Calculated properties

DFT (LDA) predicts that the HgZn3S4 (11-20) surface in #156 (5.8 Å thick film) has a VBM depth below vacuum of 6.17 eV.
DFT (r2SCAN) predicts that neutral V_Ag in Au5Ag4 in #139 (27-site supercell, μ_Au at the Au-rich limit) has an E_f of 0.51 eV.
DFT-PBEsol gives InGa4AsSb4 in #160 a density of states within about 0.4 eV of the Fermi energy of 0.062 states/eV per atom.
DFT (r2SCAN) predicts that Co_Cr in chromium(III) nitride in #87 (1/12 substitution) has an a of 7.502 Å, a c lattice constant of 3.110 Å, a doped-site bond distance d_avg, averaged over the 4 nearest neighbours of 1.889 Å and a ΔV_atom/V_atom of -0.235 %.
hybrid DFT (HSE06) predicts that neutral V_Cl (site 2 of 2) in CsScTl2Cl6 in #146 (calculated in a cell of 30 atoms) (remark: doubtful: the run may have ended in a false, metastable or unconverged electronic or spin state) has a calculated largest gap near E_F of 4.519 eV, a calculated occupied-unoccupied gap of 0.000 eV and a maximum spin magnetic moment on a single atom of 0.282 μ_B.
r²SCAN+D3(BJ) gives Hf_Sr (9-fold site) in Ruddlesden–Popper Sr3Ti2O7 in #139 (8.33% Hf doping) (remark: doubtful: the moment doesn't fit the electron count, so bands are partly filled on this k-mesh) a total magnetization of the cell of 1.55 μ_B and a maximum spin magnetic moment on a single atom of 0.204 μ_B.
r²SCAN+D3(BJ) predicts that a sheet of OsO2Cl2 in I4/mmm (2 layers) (remark: doubtful) has an electron work function of 7.05 eV.
DFT-PBEsol predicts that Ga substituting for Ge in SrPt4Ge12 in Im-3 (1 in 24) has a density of states within about 0.4 eV of the Fermi energy of 0.469 states/eV per atom.
LC-ωPBE predicts that Bi substituting for Sn in RbCrSnSe4 in Pm (1 in 4) has a calculated occupied-unoccupied gap of 5.543 eV, a total magnetization of the cell of 11 μ_B and a maximum spin magnetic moment on a single atom of 3.110 μ_B.
r²SCAN+rVV10 gives Pb_Bi in LaBiAl2O6 in #155 (1/4 substitution) a total magnetization of the cell of 1 μ_B and a maximum spin magnetic moment on a single atom of 0.170 μ_B.
DFT-PBEsol gives neutral C_i in Tc2P3 in #12 (calculated in a cell of 30 atoms) a density of states within about 0.4 eV of the Fermi energy of 0.319 states/eV per atom.
DFT (r2SCAN) predicts that Au_Cu in Y2Rh3Cu in #166 (12.5% Au doping) has a density of states within about 0.4 eV of the Fermi energy of 0.699 states/eV per atom.
LDA+U predicts that VMoF6 in #148 has a net magnetization of 0.62 μ_B/atom.
DFT (r2SCAN) gives Sc3AlN4 in Pmmm an a of 3.101 Å, a unit-cell edge length b of 4.442 Å and a c lattice constant of 6.199 Å.
HISS predicts that Co3Ni in #194 (remark: doubtful: the cells may be in different spin or electronic states, so their differences needn't come from the stated change) has a net magnetization of 1.54 μ_B/atom.
DFT-PBEsol gives neutral V_Sc (14-fold site) in Sc4IrCu2Zn in #166 (calculated in a cell of 32 atoms) a density of states within about 0.4 eV of the Fermi energy of 0.686 states/eV per atom.